1. Si(111):H (one H per top Si atom) after exchange of 5.2 H per nm² for Cl, one impact of a neutral 25 eV Ar atom, incident along the surface normal, aim point 0.1 Å from the topmost Si, trajectory 0.10 Å from H (1.5 Å above the top) and 0.10 Å from a top Si, T = 0 K: RPBE on r2SCAN geometries (remark: not checked against measurements; one trajectory, not a mean) E_final − E_initial (relaxed slab + outgoing species at rest vs. untouched slab + free projectile) 8.25 eV
2. reconstructed amorphous SiO2 with F, one impact of a neutral 5 eV O atom, normal incidence, aim point 0.1 Å from the highest-lying Si, line–atom distances 0.89 Å (F, 0.8 Å above top) and 0.10 Å (Si, 0.4 Å below top), 0 K slab: r²SCAN (remark: not checked against measurements; one trajectory, not a mean; a learned potential made the glass) irreversible energy change: relaxed slab with the O and all ejecta at rest, over the untouched slab and the free projectile -0.97 eV